Within ωB97M-V without VV10//ωB97X-D3(BJ), gaseous ReO (name: rhenium monoxide) (remark: not checked against measurements; a ground state's spin is unsure; lacks the spin-orbit correction) is found to have a static isotropic electronic polarizability α_iso of 8.49 Å3. Within RPBE on r2SCAN geometries, the recoil ejection of GeH2 from the surface of Si0.5Ge0.5(100)(2×1) with one H at each end of every dimer, after taking up 2.4 × 10¹⁴ HCl/cm² (recoil group: whole GeH2, direction: outward normal, Ge-Ge bonds to surface: 2, depth of group's Ge below highest atom: 3.11 Å, cell: 1.22 nm², temperature: 0 K) (remark: not checked against measurements) is found to have a single-point removal energy of neutral GeH2 with no geometry optimization of 3.35 eV. A Mn dopant on a Cu site in cuprite Cu2O was studied in HSE06 (remark: this method missed its lab check on levels), where its zero-phonon line for hole capture in charge state 0 equals 1.35 eV, its d_FC (hole capture, initial charge state 0) equals 0.11 eV, its mean phonon energy ħω for hole capture at q = 0 equals 40 meV, its lower bound on the HR factor for hole capture at charge 0 equals 2.7, its classical barrier for nonradiative hole capture in charge state 0 equals 3.64 eV and its peak photon energy emitted if hole capture by the 0 charge state is radiative equals 1.25 eV. AlCl3 adsorbed on amorphous Si3N4, surface groups: 4.3 NH2/nm² + 4.3 NH/nm² (1.16 nm² periodic slab, gas held at 10 Pa) was studied in transition-state theory on r2SCAN+rVV10 (remark: not checked against measurements; one patch of a glass that a learned potential made; the slab has a lower form), where its log10(equilibrium coverage) of the molecularly adsorbed species at 250 °C, as a fraction of sites and with reactions neglected equals 0.0. An O atom (bonded to 2 In and 1 Ga at 1.84 to 2.26 Å) in amorphous InGaZnO4 (cooled at 270 K/ps) (defect-free, quenched sample 8) was studied in r2SCAN with semicore states (remark: such values missed their lab check; a learned potential made the glass), where its ¹⁷O quadrupole coupling constant (C_Q) equals 4.13 MHz. the Σ21 (4-21)[11-2] symmetric tilt grain boundary in fcc Al was studied in r2SCAN + Landauer transport (remark: this method missed its lab check), where its areal resistance equals 0.315 fΩ m², its average electron reflection coefficient equals 30.9 % and its Landauer conductance divided by cross-sectional area equals 0.9805 ×10¹⁵ S/m². Within PBEsol on r2SCAN geometries, Ag interstitial in a-Cu50Zr50 (optimized from starting points in the largest free-volume pockets, avg. over sites) (remark: not checked against measurements; a learned potential made the glass; other atoms move most in some hops) is found to have a solution energy at the transition state of the lowest-barrier hop (bulk Ag reference) of 1.45 eV. The reaction O-[C4H12NSi]* + MoOF4 → O-MoOF3* + [C4H12NSi]F at a full inhibitor layer of bis(dimethylamino)dimethylsilane (bound by SiMe2(NMe2)2 + H* → SiC4H12N* + C2H7N; 2.1 per nm²) on a-SiO2 slab with 4.1 surface OH per nm² (1.45 nm² periodic slab, gas held at 10 Pa) was studied in transition-state theory on HSE06-D3(BJ)//r2SCAN+rVV10 (remark: not checked against measurements; one patch of a glass that a learned potential made; the slab has a lower form; with estimated vibrations), where its log10(k/s⁻¹) from the adsorbed state at 400 °C equals -3.2. CHCHCHC(CH)CHC adsorbed on the Rh (111) facet was studied in RPBE//rev-vdW-DF2 (remark: the same calculation in rev-vdW-DF2 missed its lab check), where its formation energy ΔE_f with respect to gaseous CH4 and H2 equals 9.37 eV. Within r2SCAN, an O atom (bonded to 4 In; 2.38 Å from the defect) at an O vacancy holding one H (charge +1; as H on metal; the missing O was bonded to 3 In and 1 Zn; nearest metals Zn at 1.7 Å, In at 2.2 Å, In at 2.5 Å, In at 2.6 Å and In at 3.4 Å) in amorphous InGaZnO_x (In/Ga/Zn molar ratio 3/1/2) (remark: not checked against measurements; a learned potential made the glass; includes a lasting rearrangement of the glass; without the cell's charged background, about 0.2 eV higher per unit of positive charge; with the core hole its sign may differ) is found to have an O 1s BE shift (initial state only) vs. mean O BE of the defect-free film of 0.46 eV and a ΔE_B(O 1s, initial state) with respect to the same site in the defect-free cell of 0.17 eV. HfI4 adsorbed on bare Mo(110) (1.12 nm² cell) was studied in r2SCAN+rVV10, where its adsorption energy of the intact molecule, negative when bound equals -5.70 eV. A Zn atom (bonded to 3 O; 3.43 Å from the defect) at interstitial H (charge -1; as H on metal; nearest metals Zn at 1.7 Å, Zn at 1.8 Å, Zn at 2.6 Å, Zn at 3.3 Å and Zn at 3.3 Å) in amorphous Ga-Zn oxide (Ga:Zn = 1:5) was studied in r2SCAN (remark: such values missed their lab check; a learned potential made the glass; usually not the lowest form at this charge), where its QCC C_Q for Zn-67 equals 58.9 MHz and its quadrupolar asymmetry equals 0.31.